Computed values

Sn3Te4 [R-3m]; vdW-DF3-opt2; density 6.43 g/cm³; energy above competing phases 26 meV/atom; states at Fermi level 0.54 per eV per atom
SnZrO4 [No. 65]; r2SCAN; density 6.06 g/cm³; energy above competing phases 41 meV/atom; cohesive energy 6.15 eV/atom
CeHg2Bi [P4/mmm]; r2SCAN; density 11.26 g/cm³; energy above competing phases 50 meV/atom; cohesive energy 2.34 eV/atom; states at Fermi level 0.50 per eV per atom
Fe5Co4Ge [C2/m]; r2SCAN; density 8.45 g/cm³; energy above competing phases 13 meV/atom; cohesive energy 4.79 eV/atom; states at Fermi level 0.30 per eV per atom